DFT results

At the GAM level, PrSF [P4/nmm] shows a largest spin moment on one atom of 2.047 μB.
According to HSE06, Pu₄S₃OF₄ [I4̄2m] (remark: doubtful: the result may have an error that comes from the set-up or the analysis) has a largest spin moment on one atom of 4.472 μB.